Calculations on ZnTaO3F in Pc with r²SCAN+rVV10 yield a density of 7.65 g/cm³, an energy above competing phases of 20 meV/atom and a cohesive energy of 6.01 eV/atom.